Computed values

Calculations on Rh3RuZr2Hf2 (space group #8) with DFT-HSE06 yield an electronic DOS in a window of about ±0.4 eV centered on the Fermi energy of 0.325 states/eV per atom.

With DFT (LDA), we obtain for Co6IrMo (space group #123) (remark: doubtful: the smearing may have much effect on the result) an electronic DOS in a window of about ±0.2 eV centered on the Fermi energy of 1.544 states/eV per atom, a spin polarisation near the Fermi level of 14.98 % and a largest atomic spin magnetic moment of 0.799 Bohr magnetons.